DFT results

| crystal | symmetry | system | theory | remark | result |
|---|---|---|---|---|---|
| P63mc 4H-SiC with 6.25% P occupancy of the Si sublattice (3.0×10²¹ cm⁻³) | - | periodically repeated neutral dopants, k site coordinated by 4 C, r2SCAN lattice constants of the pristine host, site symmetry 3m, no SOC | r2SCAN | not checked against measurements; another form is close in energy, and other methods may prefer it | rigid-band E$_F$ − E$_{CBM}$ of the pure host at equal electron concentration 0.545 eV; N(E$_F$) of the undoped host with rigid bands filled to the same electron concentration 1.1e+22 per eV per cm³ |
| In-Zn-O in the amorphous phase (In:Zn at. ratio 1:3) | - | O atom (bonded to 2 In and 2 Zn; 3.28 Å from the defect) at an O vacancy (charge 0; the missing O was bonded to 1 In and 3 Zn; nearest metals Zn at 1.8 Å, Zn at 1.8 Å, Zn at 1.8 Å, In at 2.2 Å and Zn at 3.1 Å) | HSE06 on r2SCAN geometries | such values missed their lab check; a learned potential made the glass; includes a lasting rearrangement of the glass | ¹⁷O QCC (C_Q) 1.70 MHz |
| a free-standing (100) film of 6 cation layers cut from monoclinic (P21/c) HfO2 | - | with 3 H2O taken up on each face per 27 Å² cell | r2SCAN+rVV10 | not checked against measurements; some molecules are loosely bound and turn easily; sensitive to the arrangement of H | layer-averaged bond length for cation layer 1 (layer 1 at the face with the higher vacuum level) 2.128 angstrom; layer-averaged bond length for cation layer 2 (layer 1 at the face with the higher vacuum level) 2.126 angstrom; layer-averaged bond length for cation layer 3 (layer 1 at the face with the higher vacuum level) 2.125 angstrom; layer-averaged bond length for cation layer 4 (layer 1 at the face with the higher vacuum level) 2.125 angstrom; layer-averaged bond length for cation layer 5 (layer 1 at the face with the higher vacuum level) 2.126 angstrom; layer-averaged bond length for cation layer 6 (layer 1 at the face with the higher vacuum level) 2.129 angstrom |
| the gas-phase dissociative ionization e⁻ + V(SH)2 → V(SH)⁺ + SH + 2 e⁻ | - | - | CCSD(T)//ωB97X-D3(BJ) | not checked against measurements | thermochemical onset at 0 K 10.55 eV |
| gas-phase reaction Sc(N(CH3)2)3 → Sc(N(CH3)2)2(CH3N) + CH3 | - | - | optB88-vdW//PBE0-D3(BJ) | not checked against measurements | heat of reaction, ΔH, at 298 K 322.0 kJ/mol |
| Si2N2O | Cmc21 | O on N's site next to a vacancy of Si, charge 0, spin 1/2, about C1 symmetry, nucleus: N with 1 N at 1.39 Å and 2 Si at 1.79 to 1.89 Å, 1.39 Å from the atom with the most spin | HSE06 | - | smallest-magnitude principal value of the ¹⁴N hyperfine tensor -3.31 MHz; ¹⁴N principal hyperfine coupling constant (middle by magnitude) -3.65 MHz; largest-magnitude principal component of the nitrogen-14 hyperfine interaction 50.3 MHz; core-polarization contribution to the ¹⁴N isotropic hyperfine coupling constant -17.4 MHz |
| L12 ScAl$_3$ | - | W dopant on an Al site (W$_{\mathrm{Al}}$) | PBEsol | not checked against measurements | lowest eigenvalue of the elastic dipole tensor (positive for lattice expansion) -0.3 eV; median of the three elastic dipole tensor eigenvalues (positive when the crystal tends to expand) -0.3 eV; largest eigenvalue of the defect force-dipole tensor (positive when the defect expands the lattice) 4.0 eV |
| product adduct in the gas-phase ligand-exchange reaction of Al(C$_2$H$_5$)$_3$ with AlH$_3$ to give AlH(C$_2$H$_5$)$_2$ and AlH$_2$(C$_2$H$_5$) | - | 2S+1 = 1 | ωB97X-D3(BJ) | - | ΔS with respect to the free reactants at 298 K and 1 bar -151.5 J/(mol K); d(Al–Al) of the additional bond between the reactants 2.59 angstrom; Al–Al Mayer bond order (additional bond between the reactants) 0.36; additional inter-reactant Al–H bond distance 1.76 angstrom; Al-H Mayer bond order (extra bond between the reactants) 0.45; Hirshfeld fragment charge (first reactant) -0.02 e |
| corundum (Al$_2$O$_3$) | - | Si dopant on an Al site (Si$_{\mathrm{Al}}$), charge 0, spin 1/2, about C3 symmetry, nucleus: Al with 6 O at 1.92 Å, 2.81 Å from the atom with the most spin | HSE06 | this charge is never the stable one; the isotropic part lacks core polarization | isotropic hyperfine parameter a for ²⁷Al -9.93 MHz; b(²⁷Al) = (A$_∥$ − A$_{iso}$)/2 0.81 MHz |
| amorphous 5:1:3 indium-gallium-zinc oxide | - | Ga atom (neighbours O at 1.80, 1.88, 1.88 and 1.92 Å; nearest metal In at 2.91 Å), sample 1, generated by quenching, no defect introduced | LAK ΔSCF on r2SCAN geometries | not checked against measurements; a learned potential made the glass | Ga 2p core-level shift (CLS) from the mean Ga binding energy in the pristine film 0.17 eV |
| Ti–O bond cleavage in Ti(OH)$_3$-OTi(OH)$_3$ (TiO$_2$ cluster model) by HF$_2$⁻ and NH$_4$⁺ in aqueous solution | - | route starting with metal binding of the new group, in 1 M pre-associated etchant with 3 extra explicit solvent waters | LC-ωPBE-D3(BJ)/SMD//B3LYP-D4 | this method missed its lab check; includes the metal's uptake of water; the metal may hold too few waters; forms with a further bridge, which can be much lower, were left out | Gibbs free energy of association of the separated reactants into the reactant complex at 25 °C 12.6 kJ/mol; ΔG of TS1 for Ti-F bond formation at 25 °C with respect to the separate reactants 24.8 kJ/mol; free-energy difference at 25 °C (first intermediate, with the bond intact and a non-water entering group attached to the metal, minus separated reactants) -18.4 kJ/mol; Gibbs energy at 25 °C of the second transition state, where the titanium–fluorine bond forms, referenced to infinitely separated reactants -4.3 kJ/mol; ΔG(separated reactants → Int2) at 25 °C, with the bond still intact and a new ligand other than water on the metal -56.1 kJ/mol; ΔG‡ for Ti-O bond cleavage via TS3 measured from the separated reactants at 25 °C -1.7 kJ/mol |
| (110) SrTiO$_3$/LaAlO$_3$ perovskite SL | - | 1 and 1 cation planes in turn, stress-free, space group Pmma, pseudocubic axes a ≤ b | PBEsol on r2SCAN+rVV10 geometries | not checked against measurements | ⟨Z*$_{aa}$⟩ of O -2.69 e; mean oxygen dynamical effective charge along the b axis -2.69 e; ⟨Z*$_{cc}$⟩ of O -2.76 e |